Calculated properties

Compound & Case & Functional & d(Mo–B) to the closest B atom [Å] & Bond-stretching force constant k between Mo and its nearest B neighbor [eV/Å²] & Interatomic distance r between Mo and its 2nd–4th closest B atoms [Å] & k$_{stretch}$(Mo–B) for the 2nd–4th closest B atoms to Mo [eV/Å²] & Radial distance R of the 6 nearest As atoms from Mo [Å] & Stretching force constant between molybdenum and each of its 6 nearest arsenic atoms [eV/Å²] \\
\hline
cubic boron arsenide & molybdenum interstitial (Mo$_{\mathrm{i}}$), zero net charge & r²SCAN & 2.14 & 6.1 & 2.16 & 6.1 & 2.56 & 8.8 \\